First-principles data

crystal, symmetry, system, method, remark, result
F solute at the fcc Ir Σ5 (001) twist grain boundary, -, "most stable site, one solute atom per 0.74 nm²", DFT-r2SCAN, -, shortest F-Ir distance from the solute 2.03 Å; F solute charge from Bader analysis -0.66 e; Voronoi polyhedral volume of the F solute atom 15.6 Å³
"aqueous conversion of [Ce(HO2)(OH)(H2O)5]⁺ (distorted dodecahedral, doublet, ligand bound by 1 O and 1 OH, protonated at coordinated O) to [Ce(HO2)(OH)(H2O)3]⁺ (trigonal prismatic, doublet, ligand bound by 1 O and 1 OH, protonated at coordinated O)", -, "balanced by liquid water; ligand, in any protonation state: peroxide", r2SCAN-D4/SMD//B3LYP-D4 with no outer waters, "not checked against measurements; Ce's f orbital was held fixed, which can move it by several kJ/mol", ΔG°(25 °C) 4.8 kJ/mol
(111) Mo3Al surface, Pm-3n, outer planes as cut: Al/Mo3/Al/Mo3 at depths of 0.0/0.7/1.4/2.1 Å, rev-vdW-DF2, not checked against measurements, surface energy (at mid-range chemical potentials) 3.2 J/m^2; surface energy (Al-poor limit) 3.2 J/m^2; surface energy (Al-rich limit) 3.1 J/m^2
the reaction WH2(cyclo[CCHCHCHCH])(Cp)* → WH2(Cp)* + cyclo[CCHCHCHCH]* on W(110), -, -, rev-vdW-DF2, -, "stretched W-C bond length in the TS geometry (bond breaking) 3.15 Å; imaginary frequency of the transition state (magnitude, rigid slab) 80 cm^-1; net Bader charge of the adsorbate at the transition state -1.45 e; E_ZPE(TS) − E_ZPE(IS) -0.09 eV"
amorphous InGaZnO4, -, "random atom, defect-free", HSE06 ΔSCF on r2SCAN geometries, not checked against measurements; a learned potential made the glass, "mean O 1s binding-energy shift of the 3 sites coordinated by 2 In and 2 Zn, referenced to the mean for O in the defect-free film -0.39 eV; mean O 1s binding-energy shift of the 3 sites coordinated by 3 In and 1 Ga, referenced to the mean for O in the defect-free film 0.00 eV; mean O 1s binding-energy shift of the 5 sites coordinated by 3 In and 1 Zn, referenced to the mean for O in the defect-free film -0.11 eV; mean O 1s binding-energy shift of the 5 sites coordinated by 1 In and 2 Ga, referenced to the mean for O in the defect-free film 0.32 eV; O 1s ⟨ΔEb⟩ over the 3 sites with bonds to 1 In, 2 Ga and 1 Zn (zero at the mean O binding energy of the film without defects) 0.43 eV; O 1s ⟨ΔEb⟩ over the 11 sites with bonds to 1 In, 1 Ga and 1 Zn (zero at the mean O binding energy of the film without defects) -0.22 eV"
SiC, F-43m, "in tension along [110], other stresses relaxed", DFT-r2SCAN, -, true stress at 30% elongation 57.0 GPa; true stress at 32.5% elongation 56.9 GPa; true stress at 35% elongation 56.4 GPa; true stress at 37.5% elongation 55.4 GPa
gaseous triphenylbismuth (BiPh3), -, "C atom (bonded to H and 2 C; the 2nd highest in binding energy of 3 such; one of 6 alike), isolated molecule", r2SCAN ΔSCF on r2SCAN+rVV10 geometries, "its lab check passed, but lacked some of these elements", "C 1s binding energy (referenced to the vacuum level, calibrated to one measured line) 289.89 eV; C 1s binding energy shift relative to C bonded to 4 H in gas-phase CH4 -0.95 eV; initial-state contribution to the C 1s core-level shift relative to C bonded to 4 H in gas-phase CH4 0.73 eV; final-state relaxation contribution to the C 1s chemical shift from carbon bonded to 4 hydrogen atoms in the free CH4 molecule -1.68 eV"
clean TiN(100) slab, -, "surface Ti atom (bonded to 5 N, and to F of the adsorbate; 0.1 Å below the adsorbate-free surface's top heavy atom; one of 2 alike) beside intact adsorbed CF3COOH, coverage 0.86 per nm²", PBEsol ΔSCF on r2SCAN+rVV10 geometries, "its lab check passed, but had no case like this; its calibration, in a metal, may not carry over; at best metastable, as a reacted form is lower", Ti 2p3/2 core-level binding energy relative to EF (calibrated against one experimental peak) 454.73 eV
monoclinic polymorph of HfO2 (space group P21/c), -, "clamped to the polar phase's (011) plane at 0% biaxial strain, in its own lowest orientation", r2SCAN+rVV10, -, monoclinic angle β 94.4 deg; cell volume normalised by the number of cation sites 35.67 Å³; mean in-plane stress (tensile positive) 11.2 GPa
the gas-phase dissociation GaMe2(vinyl)⁻ → GaMe2⁻ + C2H3, -, -, ωB97M-V//ωB97X-D3(BJ), not checked against measurements; the ion is at best metastable, energy of dissociation at 0 K 2.57 eV
F in an interstitial site at the (011) twin boundary of MnP-structured NiSi, -, one solute atom per 0.66 nm², DFT-PBEsol, not checked against measurements, lowest segregation energy relative to an interstitial site in bulk NiSi (negative = favored) -0.45 eV
gaseous Ti(NEtMe)4, -, -, PBE0-D3(BJ), -, interatomic distance between the central titanium atom and the nitrogen atom of the ligand 1.903 Å; q_IAO of the central Ti 1.32 e; Bader charge of the central Ti atom 2.12 e
near-interface Si dangling bond with two Si and one O back-bonds at SiO2 on Si-strained Si0.75Ge0.25(001), -, "0.7 Å into the Si0.75Ge0.25 from interface 2, total charge -1, reaction: Si-H → H in one of that atom's back bonds", r2SCAN + harmonic transition-state theory, "one path at one site in one model; a carrier stays in the bands, so the reacting atoms have another charge; only H's modes are counted, with one too many at the saddle; no tunnelling; the same calculation in HSE06 missed its lab check", forward H/D kinetic isotope effect at 125 °C 1.4; forward H/D kinetic isotope effect at 400 °C 1.2
MnCl2(10-14), -, "reaction Mn* + 2 Cl* + NH3(g) → Mn vacancy + MnCl2(NH3)(g) at a top Mn atom (originally bonded to 5 Cl), 1.58 nm² cell", rev-vdW-DF2//r2SCAN+rVV10, not checked against measurements, "overall reaction energy, normalised to the number of atoms removed 1.34 eV"
"cubic rocksalt (B1) GaN with calcium and titanium substituting 12.5% and 12.5% of the cations, respectively", -, "stress-free, one quasi-random Ga36Ca6Ti6N48 cell", DFT (LDA), not checked against measurements, a-axis lattice parameter 4.360 Å
SiH4 adsorbed on α-cristobalite SiO2(101) with 2.4 × 10¹⁴ OSiMe3 and 2.4 × 10¹⁴ OH per cm², -, "coverage 0.61 per nm², intact", r2SCAN+rVV10, one of several forms of this termination, "E_def,surf 0.02 eV; adsorbate contribution to the deformation energy 0.00 eV; interaction energy of adsorbate and substrate frozen in their adsorbed geometries -0.30 eV; non-local dispersion part of the adsorption energy -0.21 eV; ΔZPVE upon adsorption 0.05 eV; highest harmonic wavenumber of the adsorbate 2262 cm^-1"
"Ru(0001), with a quarter layer of O in hcp hollows (2×2)", -, "O atom (bonded to 2 O) of intact adsorbed O3, coverage 0.99 per nm²", r2SCAN on r2SCAN+rVV10 geometries, "at best metastable, as a reacted form is lower", "net Bader charge of the oxygen atom in the ground state 0.01 e; Bader charge on O in the core-hole state, including the charge of the hole -0.04 e; Bader electrons gained by the adsorbate upon core-hole creation (overestimates the charge transfer) 0.92"
adsorbate-free Rh (111) facet, -, "O atom (bonded to C, and to Rh of the surface; one of 3 alike) of intact adsorbed dicobalt hexacarbonyl tert-butylacetylene, coverage 1.01 per nm²", RPBE ΔSCF on r2SCAN+rVV10 geometries, "its lab check passed, but had no case like this; at best metastable, as a reacted form is lower", O 1s core-level binding energy relative to EF (calibrated against one experimental peak) 530.78 eV
conversion of adsorbed Mo(NH3)Cl3 to adsorbed Mo(HCl)(NH2)Cl2 on Mo/N-terminated β-Mo2N(001), -, -, rev-vdW-DF2, this method puts whole depositions too far uphill, ΔEr (each adsorbed species calculated separately) 1.27 eV
amorphous InGaZnO_x (In/Ga/Zn molar ratio 1/4/1), -, "O atom (bonded to 3 Ga; 2.92 Å from the defect) at interstitial H (charge +1; as a hydroxyl; nearest metals Ga at 2.5 Å, Ga at 2.5 Å, Ga at 2.7 Å, Ga at 2.7 Å and Ga at 2.8 Å)", HSE06 on r2SCAN geometries, such values missed their lab check; a learned potential made the glass, ¹⁷O C_Q 6.01 MHz
gas-phase abstraction pathway from WOCl4 + CH3 to WOCl3 + CH3Cl, -, -, ωB97X-D3(BJ), -, reacting W-Cl bond length in reactant 1 2.28 Å; MBO(W–Cl) for the reacting bond in the first reactant 1.10; net charge on the W atom in reactant 1 by Hirshfeld partitioning 0.69 e
gaseous Mn(OAc), -, name: (acetato)manganese, ωB97X-D3(BJ), -, centre-to-ligand Mn–O distance 2.132 Å; angle subtended at Mn by two O atoms 62 deg
wurtzite GaN with B on 4.17% of the cation sites, -, "(0001) film at -3% biaxial strain, one quasi-random Ga46B2N48 cell", r2SCAN+rVV10, -, average QTAIM atomic charge of Ga 1.68 e; average QTAIM atomic charge of B 2.23 e; average QTAIM atomic charge of N -1.70 e
the gas-phase reaction [La(OH)3]2 → 2 La(OH)3, -, -, ωB97M-V//PBE0-D3(BJ) in PySCF, not checked against measurements, Δ_dissH(298 K) 239.1 kJ/mol
zincblende InP, F-43m, vanadium atom occupying an In lattice site, r2SCAN+rVV10, -, "nearest-neighbour distance dNN of V (neighbour: P), charge +1 2.35 Å; vanadium displacement from the lattice site in the +1 charge state 0.06 Å; nearest-neighbour distance dNN of V (neighbour: P), charge 0 2.40 Å; vanadium displacement from the lattice site in the 0 charge state 0.07 Å"
gaseous InHFCl, -, name: chlorofluorohydridoindium, ωB97M-V//ωB97X-D3(BJ), -, Cl 3p character of the vertically ionized orbital 86 %; H 1s character of the vertically ionized orbital 7 %; F 2p character of the vertically ionized orbital 4 %; RMS radius of the vertically ionized orbital 1.6 Å
initially adsorbate-free monoclinic ZrO2(-111) after uptake of 10.5 HF per nm², -, 1.33 nm² cell, r2SCAN+rVV10, "a rebuilt layer, which a real surface needn't reach", mean net atomic charge (Bader) of added H with 1 O neighbours 0.64 e; mean H-O bond length for added H bonded to 1 O 0.976 Å
amorphous Ga-Zn oxide (Ga:Zn = 1:1), -, "O atom (bonded to 1 Ga and 3 Zn; 3.53 Å from the defect) at interstitial H (charge -1; as a hydroxyl; nearest metals Zn at 2.5 Å, Ga at 2.6 Å, Zn at 2.6 Å, Zn at 2.6 Å and Zn at 2.6 Å)", HSE06 on r2SCAN geometries, "such values missed their lab check; a learned potential made the glass; it may ionize in a larger cell; metals trap two of the electrons, and in HSE06 such forms are almost never as stable as charge +1; includes a lasting rearrangement of the glass", ¹⁷O C_Q 3.61 MHz
amorphous ternary oxide containing indium and gallium in a mole ratio of 1 to 5, -, "O atom (bonded to 1 In and 3 Ga; 2.67 Å from the defect) at an O vacancy holding one H (charge -1; as H on metal; the missing O was bonded to 3 Ga; nearest metals Ga at 1.6 Å, In at 1.8 Å, Ga at 2.1 Å, Ga at 3.1 Å and Ga at 3.4 Å)", DFT-r2SCAN, "not checked against measurements; a learned potential made the glass; metals trap two of the electrons, and in HSE06 such forms are almost never as stable as charge +1; without the cell's charged background, about 0.2 eV higher per unit of positive charge; with the core hole its sign may differ", "initial-state chemical shift of the O 1s binding energy from its mean in the defect-free film -0.07 eV; O 1s BE shift (initial state only, same atom, defective minus pristine) -0.26 eV"
gaseous SiFCl2, -, name: dichlorofluorosilyl radical, B2GP-PLYP-D3(BJ)//ωB97X-D3(BJ), -, adiabatic ionisation potential (AIP) 8.13 eV; adiabatic EA 2.72 eV
amorphous HfO2 on amorphous In3GaZn2O8, -, Ga atom (bonded to 5 O at 1.88 to 1.96 Å; 3.5 Å into the amorphous In3GaZn2O8 from the interface) in a stack, DFT-HSE06, one small model of the interface, ground-state intrinsic atomic orbital charge q_IAO of Ga 1.05 e
neutral K atom interacting with a neutral Cr atom in vacuum, -, "lowest electronic state found, positive if the Cr end is positive", scalar-relativistic r2SCAN, -, dipole moment with the atoms 1.8 Å apart -5.19 D; dipole moment with the atoms 2 Å apart -4.85 D; dipole moment with the atoms 2.2 Å apart -4.60 D; dipole moment with the atoms 2.4 Å apart -4.55 D; dipole moment with the atoms 2.6 Å apart -4.51 D; dipole moment with the atoms 2.8 Å apart -4.44 D